DFT results

formula  case  method  remark  result
amorphous HfO₂ surface with an OH density of 6.7 nm⁻²  reaction HfCl4 → HfCl3* + Cl* at a full inhibitor layer of benzotriazole (bound by benzotriazole + OH* → C6H4N3* + H2O; 4.2 per nm²), less one molecule per cell,, 1.19 nm² cell  HSE06-D3(BJ)//r2SCAN+rVV10  not checked against measurements; one patch of a glass that a learned potential made; other bonds change too  reaction energy (from the separated reactants to the adsorbed products) -1.49 eV
amorphous SiO₂ surface with an OH density of 4.1 nm⁻²  reaction O-H* + Mo(MeCp)(CO)2(NO) → O-Mo(CO)2(NO)* + MeCpH (Mo(MeCp)(CO)2(NO) = dicarbonyl(methylcyclopentadienyl)(nitrosyl)molybdenum) at a full inhibitor layer of (dimethylamino)trimethylsilane (bound by SiMe3(NMe2) + H* → SiC3H9* + C2H7N; 2.8 per nm²), less one molecule per cell,, 1.45 nm² cell  ωB97M-V//r2SCAN+rVV10  not checked against measurements; one patch of a glass that a learned potential made; the slab has a lower form  reaction energy (from the separated reactants to the separated products) 0.89 eV
clean TiN(100)  reaction Ru(EtCp)(NC4H4) → C11H12NRu* + H* (by C-H scission, on the surface's metal atoms; Ru(EtCp)(NC4H4) = (ethylcyclopentadienyl)(pyrrolyl)ruthenium) at a full inhibitor layer of bis(dimethylamino)dimethylsilane (bound by SiMe2(NMe2)2 → SiC4H12N* + C2H6N*; 1.1 per nm²), 1.78 nm² cell  r2SCAN+rVV10  not checked against measurements  reaction energy (from the separated reactants to the adsorbed products) 0.43 eV
bare Ru(0001) surface  reaction Ru(tmm)(CO)3 → Ru(tmm)(CO)3* (between the inhibitors; Ru(tmm)(CO)3 = tricarbonyl(trimethylenemethane)ruthenium) at a full inhibitor layer of (tert-butyl)(dimethylamino)dimethylsilane (bound by SiMe2(tBu)(NMe2) → SiC8H20N* + ½ H2; 1.9 per nm²), 1.57 nm² cell  optB88-vdW//r2SCAN+rVV10  not checked against measurements; the inhibitors move aside, over an unknown barrier  reaction energy (from the separated reactants to the adsorbed products) -1.29 eV
bare W(110) surface  reaction C5H7N2* + H2 → IMe + H* at a full inhibitor layer of 1,3-dimethylimidazol-2-ylidene (bound by IMe → C5H7N2* + ½ H2; 3.4 per nm²), 1.48 nm² cell  r2SCAN+rVV10  this method missed its lab check on layers' densities and losses  reaction energy (from the separated reactants to the adsorbed products) -0.36 eV; reaction energy (from the separated reactants to the separated products) 1.59 eV; desorption energy of the gaseous product 1.95 eV